GGA-PBE run on dihafnium sulfide [P6₃/mmc], (10-10) face, 5.9 Å thick finished: mean nearest-neighbour distance = 2.537 angstrom, geometric slab thickness excluding atomic radii = 4.472 angstrom, closest atom–atom distance = 2.505 angstrom
GGA-PBEsol run on wurtzite CuCl [P63mc], (10-10) surface, 12.9 Å film finished: mean nearest-neighbour distance = 2.261 angstrom, geometric slab thickness excluding atomic radii = 11.03 angstrom, closest atom–atom distance = 2.240 angstrom
GGA-PBE run on NiPb₃P₄ [I-42m], (100) face, 5.9 Å thick finished: mean nearest-neighbour distance = 2.400 angstrom, geometric slab thickness excluding atomic radii = 4.083 angstrom, closest atom–atom distance = 2.189 angstrom
r2SCAN meta-GGA run on LiLu₂Pt [Fm-3m], (110) face, 7.2 Å thick finished: mean nearest-neighbour distance = 2.901 angstrom, geometric slab thickness excluding atomic radii = 6.853 angstrom, closest atom–atom distance = 2.765 angstrom
GGA-PBEsol run on zinc blende ZnSe [F-43m], (110) face, 4.0 Å thick finished: mean nearest-neighbour distance = 2.364 angstrom, geometric slab thickness excluding atomic radii = 2.386 angstrom, closest atom–atom distance = 2.364 angstrom
GGA-PBEsol run on SnPb₂CGe₂ [I-4m2], (100) face, 8.3 Å thick finished: mean nearest-neighbour distance = 2.481 angstrom, geometric slab thickness excluding atomic radii = 7.216 angstrom, closest atom–atom distance = 2.232 angstrom
DFT-LDA run on YB4 [P4/mbm], (100) surface, 14.0 Å film finished: mean nearest-neighbour distance = 1.857 angstrom, geometric slab thickness excluding atomic radii = 13.01 angstrom, closest atom–atom distance = 1.607 angstrom
PBE+D3(BJ) run on 1T-hafnium(IV) sulfide, atomically thin sheet, 4-layer finished: mean nearest-neighbour distance = 2.543 angstrom, separation of the outermost nuclei along the surface normal = 20.21 angstrom, mean spacing of neighbouring layers = 5.763 angstrom
GGA-PBEsol run on MgAu₂PbSn₂ [R3m], (11-20) face, 4.6 Å thick finished: mean nearest-neighbour distance = 2.734 angstrom, geometric slab thickness excluding atomic radii = 3.248 angstrom, closest atom–atom distance = 2.620 angstrom
GGA-PBEsol run on Ti4CN3 [C2/m], (010) surface, 4.5 Å film finished: mean nearest-neighbour distance = 2.052 angstrom, geometric slab thickness excluding atomic radii = 3.134 angstrom, closest atom–atom distance = 2.002 angstrom
GGA-PBEsol run on Ga₃NAs₂ [P3m1], (11-20) face, 5.6 Å thick finished: mean nearest-neighbour distance = 2.177 angstrom, geometric slab thickness excluding atomic radii = 4.571 angstrom, closest atom–atom distance = 1.871 angstrom
GGA-PBE run on SnHfGe2 [R3m], (11-20) surface, 8.7 Å film (remark: doubtful: the cells may differ in a second way, such as a distortion that only some of them made, so their differences needn't come from the stated change) finished: mean nearest-neighbour distance = 2.744 angstrom, geometric slab thickness excluding atomic radii = 5.391 angstrom, closest atom–atom distance = 2.639 angstrom